Calculations on CuNbMo₁₄ [Cmmm] (under 6 GPa) with DFT-r2SCAN yield a unit cell dimension a of 6.262 Å, a b of 8.848 Å, a cell parameter along the c axis of 8.826 Å, a density ρ of 10.18 g/cm³, an average distance from each atom to its closest neighbor of 2.685 Å and a shortest bond length from Mo to its first coordination sphere of 2.674 Å.
With SevenNet-0 (machine-learned potential), we obtain for HgBe7S5Se3 [P3m1] an elastic tensor component C44 of 30.71 GPa, a polycrystalline Poisson's ratio ν (Hill average) of 0.283, a polycrystalline longitudinal sound velocity of 5.314 km s⁻¹, a polycrystalline shear wave velocity of 2.922 km s⁻¹ and a Debye temperature from elastic wave velocities of 378.4 K.
With DFT-PBEsol, we obtain for Pb₃MgS₄ [P4/mmm] ((001)-plane biaxial strain: +2%) (remark: doubtful: the gap is so narrow that the bands may be inverted) a direction-averaged hole mass mh (harmonic mean) of 0.105 m₀.
Calculations on Sr₃N₂ [P3̄m1] with DFT-PBEsol yield an electronic density of states near the Fermi level (within about 0.2 eV) of 0.861 states/eV per atom.
With DFT-r2SCAN, we obtain for Mg2Cd3ZnO6 [P2/m] (-1.5% uniaxial strain along [010], other dimensions held) an electron band mass of 0.22 m₀.
Calculations on α-Li₃N ((0001)-plane biaxial strain: +1.2%) with PBE0 yield a computed Eg (direct) of 2.858 eV.
Calculations on AlB5N5As [P-6m2] (on the lattice of AlB5N5P) with rev-vdW-DF2 yield an electronic density of states near the Fermi level (within about 0.4 eV) of 0.064 states/eV per atom.
Calculations on Sr₄AgCu₃ [Pmm2] with MACE-MPA-0 (machine-learned potential) yield a GH of 15.01 GPa, a Young's modulus (Voigt–Reuss–Hill average) of 37.86 GPa, a polycrystalline Poisson's ratio ν (Hill average) of 0.261, a polycrystalline longitudinal sound velocity of 3.208 km s⁻¹, a polycrystalline shear wave velocity of 1.824 km s⁻¹ and a Debye temperature from elastic wave velocities of 194.6 K.
Calculations on ordered Ga₀.₃₇₅Al₀.₆₂₅P₀.₁₂₅As₀.₈₇₅ [Pm] with DFT-HSE06 yield a computed bandgap of 1.96 eV.
Calculations on NbCo₂ [P6₃/mmc] ((101̄0)-plane biaxial strain: -3%) with DFT-HSE06 yield an electronic density of states near the Fermi level (within about 0.4 eV) of 0.482 states/eV per atom, a spin polarization near EF of -0.07 % and a largest atomic spin magnetic moment of 2.182 μ_B.
Calculations on WReS₄ [P6̄m2] with DFT (LDA) yield an electronic density of states near the Fermi level (within about 0.2 eV) of 0.599 states/eV per atom.
With HSE06+BSE, we obtain for C₈H₇NO₂ [P2₁] an Eb (lowest direct exciton) of 2.401 eV and a photon energy of the first optically allowed exciton resonance of 2.476 eV.